Compound & Space group & Method & D$_{calc}$ [g/cm3] & ΔE vs. competing phases [meV/atom] & Cohesive energy of the solid [eV/atom] & N(E$_F$) [per eV per atom] \\
\hline
Ti$_3$VC$_3$N & R3m & r²SCAN & 5.27 & 23 & 6.92 & 0.31 \\